DFT results

With AM05, we obtain for MnP-type palladium monogermanide (remark: doubtful: it includes the strain energy of another functional's geometry) a formation enthalpy of -0.5 eV atom⁻¹.

Calculations on SnGe3Si10 (R3m) with r²SCAN yield a formation enthalpy of 0.1 eV atom⁻¹.

With HSE06, we obtain for GaCd₂LiSe₄ (I4̄, tetragonal) a formation enthalpy of -0.9 eV atom⁻¹.

With r²SCAN, we obtain for sulvanite Cu₃NbTe₄ a formation enthalpy of -0.4 eV atom⁻¹.